## half-Heusler magnesium silver antimonide
MACE-MPA-0 (machine-learned potential) results
lowest optical phonon at the zone centre (negative if imaginary): 112.7 cm⁻¹

## CoRu3Si8 [Pm-3m]
GGA-PBEsol results
lowest optical phonon at the zone centre (negative if imaginary): -73.45 cm⁻¹

## Pb2NbSnO6 [P4/mmm]
SevenNet-0 (machine-learned potential) results
lowest optical phonon at the zone centre (negative if imaginary): -100.1 cm⁻¹

## SiO2 [Fd-3m]
GGA-PBEsol results
lowest optical phonon at the zone centre (negative if imaginary): -85.31 cm⁻¹

## Bi2LaLi3 [P-3m1]
GGA-PBEsol results
lowest optical phonon at the zone centre (negative if imaginary): 64.23 cm⁻¹

## Al2CuNi2Ru [P-4m2]
MACE-MPA-0 (machine-learned potential) results
lowest optical phonon at the zone centre (negative if imaginary): -60.88 cm⁻¹

## CrMoO6 [P4mm]
GGA-PBE results
remark: doubtful
lowest optical phonon at the zone centre (negative if imaginary): -486.9 cm⁻¹

## Al3AsBi3In [Cm]
PET-OMat-S (machine-learned potential) results
lowest optical phonon at the zone centre (negative if imaginary): 24.17 cm⁻¹

## AsGa2P [P3m1], external pressure of 4.5 GPa
CHGNet 0.3.0 (machine-learned potential) results
lowest optical phonon at the zone centre (negative if imaginary): 55.92 cm⁻¹

## MgP2Ru [R3m]
PET-MAD-S 1.6 (machine-learned potential) results
lowest optical phonon at the zone centre (negative if imaginary): 98.16 cm⁻¹

## Li2Na2OSe [R3m]
MACE-MPA-0 (machine-learned potential) results
lowest optical phonon at the zone centre (negative if imaginary): -74.14 cm⁻¹

## tetradymite-type Sb2SeTe2, (0001) in-plane biaxial strain of +1.5%, no out-of-plane cell relaxation
PBE+D3(BJ) results
lowest optical phonon at the zone centre (negative if imaginary): 47.14 cm⁻¹

## CdF2 (cadmium fluoride) [P4_2/mnm], external pressure of 2.5 GPa
PET-OMAD-S+D3(BJ) (machine-learned potential) results
lowest optical phonon at the zone centre (negative if imaginary): -77.26 cm⁻¹

## In4PSb3 [P-43m]
r²SCAN results
lowest optical phonon at the zone centre (negative if imaginary): 44.73 cm⁻¹

## ZnSiN2 (zinc silicon nitride) [P-6m2]
MACE-MPA-0 (machine-learned potential) results
lowest optical phonon at the zone centre (negative if imaginary): -444.5 cm⁻¹

## Sn2SSe [Pmm2]
GGA-PBE results
lowest optical phonon at the zone centre (negative if imaginary): -71.34 cm⁻¹

## InP4Sc2Y [I4/mmm]
PET-MAD-S 1.6 (machine-learned potential) results
lowest optical phonon at the zone centre (negative if imaginary): 24.23 cm⁻¹

## inverse perovskite InLa3N, ε_biax = -3% in the (001) plane
r²SCAN results
lowest optical phonon at the zone centre (negative if imaginary): 76.16 cm⁻¹

## YNbN2S [P-6m2]
GGA-PBE results
lowest optical phonon at the zone centre (negative if imaginary): 69.25 cm⁻¹

## CdSSe2Sn2 [P3m1]
PET-OMAD-S (machine-learned potential) results
lowest optical phonon at the zone centre (negative if imaginary): 58.72 cm⁻¹

## tetragonal hafnium dihydride
GGA-PBE results
lowest optical phonon at the zone centre (negative if imaginary): 1013 cm⁻¹

## KTaO3 (potassium tantalate) [Pm-3m], +3% uniaxial deformation along [110]
GGA-PBEsol results
remark: doubtful
lowest optical phonon at the zone centre (negative if imaginary): -103.2 cm⁻¹

## AlInN6Sc4 [C2/m], under uniaxial strain of +2% in the [001] direction, other dimensions fixed
GGA-PBE results
lowest optical phonon at the zone centre (negative if imaginary): 125.0 cm⁻¹

## rock salt niobium carbide, (001) in-plane biaxial strain of +1.6%, no out-of-plane cell relaxation
SevenNet-0 (machine-learned potential) results
lowest optical phonon at the zone centre (negative if imaginary): 322.6 cm⁻¹

## HfN [P63/mmc], +0.8% uniaxial strain along [0001]
GGA-PBE results
lowest optical phonon at the zone centre (negative if imaginary): 132.6 cm⁻¹

## hexagonal lithium phosphide [P6_3/mmc], ε_biax = +1% in the (11-20) plane
MACE-MPA-0+D3(BJ) (machine-learned potential) results
lowest optical phonon at the zone centre (negative if imaginary): 130.0 cm⁻¹

## B2 AuMg, +1.2% uniaxial deformation along [001]
GGA-PBE results
lowest optical phonon at the zone centre (negative if imaginary): 187.8 cm⁻¹

## ZrNbMo2N4 [P2/m]
GGA-PBEsol results
lowest optical phonon at the zone centre (negative if imaginary): -50.57 cm⁻¹

## Al2O6SnZn [P-3m1]
SevenNet-l3i5+D3(BJ) (machine-learned potential) results
lowest optical phonon at the zone centre (negative if imaginary): 60.21 cm⁻¹

## BN2Sc [P4/mmm]
GGA-PBEsol results
lowest optical phonon at the zone centre (negative if imaginary): -741.2 cm⁻¹

## Al2LuO6Y [P-3m1]
MACE-MPA-0+D3(BJ) (machine-learned potential) results
lowest optical phonon at the zone centre (negative if imaginary): 97.33 cm⁻¹

## TaN [P-6m2], on the lattice of WN
SevenNet-l3i5 (machine-learned potential) results
lowest optical phonon at the zone centre (negative if imaginary): 396.1 cm⁻¹